First-principles data

compound  space group  case  theory  remark  result
gaseous MoO2(OMe)2  -  name: dimethoxodioxomolybdenum  ωB97M-V without VV10//ωB97X-D3(BJ)  -  permanent dipole moment 3.24 D
InGaZnO4  P2/m  Tc on Ga's site, Ga and Zn ordered in rows, charge +2, spin 1, about Cs symmetry, nucleus: Tc with 5 O at 1.78 to 2.10 Å, part of the defect and with the most spin  hybrid DFT (HSE06)  not checked against measurements  quadrupole coupling eQVzz/h of ⁹⁹Tc 60.4 MHz; EFG asymmetry parameter η 0.33
gaseous SiCl2(CO)  -  name: carbonyldichlorosilicon  ωB97X-D3(BJ)  -  ZPE 0.253 eV; lowest harmonic vibrational frequency 47 cm^-1; maximum harmonic vibrational wavenumber 2271 cm^-1
the aqueous cleavage of the Si-Si bond of Si(GeH3)(SiH3)(OH)-SiH3 (a cluster model of SiGe) by water  -  3 further explicit waters, in pure water, an alternative to the lowest path found, associative path  PBE0-D3(BJ)/SMD//B3LYP-D4  this method missed its lab check  free energy of activation ΔG_act (25 °C, max. rise from reactants or any prior minimum) 107.5 kJ mol⁻¹